Computed values

Crystal  Symmetry  Case  Method  Remark  Result
Co2P2O7  P21/c  (010) surface, 14.5 Å film  r²SCAN  not the ground state  E_vac − E_CBM 4.73 eV
TiNb5C3  R3  neutral Nb vacancy (site 3 of 3), 36-atom cell  r²SCAN  -  average DOS within approximately ±0.4 eV of the Fermi level 0.590 states/eV per atom
SnMoS3Se  C2/m  sheet, 1 layer  r²SCAN  -  calculated VBM–CBM gap 0.00 eV
PbC2N2S2  C2/c  neutral C vacancy, 28-atom cell  GGA-PBEsol  -  total magnetic moment per cell 2 Bohr magnetons; largest single-site spin moment (m_max) 0.512 Bohr magnetons